1. monoclinic HfO2, (Nb_{Hf}–O_{i}) defect complex, charge -2, spin 1/2, about C1 symmetry, nucleus: Hf with 8 O at 2.07 to 2.53 Å, 3.37 Å from the atom with the most spin: DD-PBE0 on HSE06 geometries (remark: hardly checked against measurements for such a metal; the isotropic part lacks core polarization) isotropic ¹⁷⁷Hf hyperfine coupling a 21.4 MHz, axial ¹⁷⁷Hf hyperfine coupling b (A∥ = a + 2b) -0.41 MHz